Formula, Symmetry, Theory, Formation enthalpy [eV per atom]
MgZnO2, I41/amd, r²SCAN, -2.3
AsCaCu, "P6_3/mmc, hexagonal", r²SCAN, -0.9